| formula | space group | case | theory | remark | result |
|---|---|---|---|---|---|
| HfZrSe3Te | P3m1 | - | hybrid DFT (HSE06) | - | DOS within ~0.2 eV of E_F 0.091 states/eV per atom |
| orthorhombic Ti₂NbMoN₂ | Imm2 | - | PET-OMAD-S (machine-learned potential) | - | atomic volume 12 A^3/atom |
| monoclinic Ag₂CdGeSe₃Te | Cm | - | DFT-PBEsol | - | atomic volume 27 A^3/atom |
| monoclinic CaAu₂Sn₂ | P2₁/m | with the lattice vectors of BaAu₂Sn₂ | DFT (r2SCAN) | without LO-TO splitting | highest-frequency Γ mode without LO–TO splitting 151 1/cm |
| rhombohedral scandium tribromide (ScBr₃) | R3̄ | - | HSE06+D3 | - | atomic volume 32 A^3/atom |
| tetragonal LaScGa₂ | P4/mmm | - | DFT (r2SCAN) | - | DOS within ~0.2 eV of E_F 0.564 states/eV per atom; mean carrier speed at the Fermi energy 4.045 10⁵ m/s; ħω_p (directional average) 3.848 eV; intraband plasma frequency ω_p (E ∥ ab) 4.257 eV; Drude plasma energy ħω_p along the c axis 2.860 eV; bulk resistivity × MFP, directional mean 18.09 10⁻¹⁶ Ω m² |
| rhombohedral InGaNAs | R3m | -2% biaxial strain parallel to (0001) | DFT (r2SCAN) | - | lowest ω_opt(Γ) (< 0 if imaginary) 33.25 1/cm |
| tetragonal BaSrGa₂Al₂ | P4mm | - | DFT (r2SCAN) | - | DOS within ~0.4 eV of E_F 0.284 states/eV per atom |